Computed values

compound; case; method; remark; depth of the projectile (at 57.6 fs) [Å]; depth of the projectile (at 97.9 fs) [Å]; depth of the projectile (at 139.5 fs) [Å]; depth of the projectile (at 179.7 fs) [Å]; depth of the projectile (at 263.7 fs) [Å]; depth of the projectile (at 305.7 fs) [Å]
a-SiO2 with F (reconstructed); one impact of a neutral 25 eV Kr atom, normal incidence, aimed 0.1 Å from the highest Si atom, on a line passing 0.89 Å from an F 0.8 Å above the top and 0.10 Å from an Si 0.4 Å below the top, slab at 0 K, depths below the host's highest atom, negative above it; r²SCAN molecular dynamics; "one trajectory, not a mean; a learned potential made the glass"; -0.88; -0.75; -0.92; -1.23; -1.98; -2.37